First-principles data

We ran SevenNet-0 (machine-learned potential) on Ga2PSb in P-4m2, tetragonal (P-4m2 configuration, 50% heteroatomic pairs) and found that its energy relative to the P-4m2 ordering with 33% unlike pairs is 3.184 meV per atom.
When TiCoPtCu in Pmmm is calculated with EAM (force field) (remark: doubtful: it relaxed to a cell whose proportions differ from the given one's by over 8%), the K_0 is 172 GPa.